formula & space group & system & method & average DOS within approximately ±0.4 eV of the Fermi level [states/eV per atom] \\
\hline
TaNbC2 & R-3m & neutral O interstitial, 28-atom cell & DFT-PBE & 0.317 \\
Ag$_{2}$Li$_{3}$Mg$_{3}$ & Amm2 & - & DFT (LDA) & 0.349 \\
Hf2NbCN2 & P3m1 & neutral C interstitial, 24-atom cell & LAK & 0.270 \\
Ga-I & - & neutral $\mathrm{Ga_{i}}$, 32-atom host supercell & optB88-vdW & 0.304 \\